With rev-vdW-DF2, we obtain for BiGeTe3 [P-31m] a mean atomic volume of 34 Å3/atom.
With r²SCAN, we obtain for a substitutional Pd impurity at the Ni site (next to 1 Pt and 7 Si) in Ni3PtSi5 [P3m1] (substituted fraction x = 1/12) a substitution energy E_sub of 0.5 eV.
Calculations on neutral antisite Te on the Nb sublattice in NbTe5 [Cmcm] (36-atom supercell) with HSE06+D3(BJ) yield a density of electronic states g(E) within roughly 0.4 eV on either side of the Fermi level of 0.289 states/eV per atom.
Calculations on a neutral S vacancy in NaBaAgSnS4 [I-4] (32-atom cell, from the pure elements) with HSE (remark: doubtful: it includes the strain energy of another functional's geometry) yield a ΔE_f of 1.7 eV.